Simulation summary

Calculations on L12 FeNi$_3$ [Pm$\bar{3}$m] with revPBE yield a net moment of 1.22 μB/atom. As measured, it has a saturation moment per atom of 1.2 μB (Cu3Au type, ordered, approximate).

Calculations on ZnCdCu$_2$F$_8$ [I422] with PBE+U yield a net moment of 0.17 μB/atom.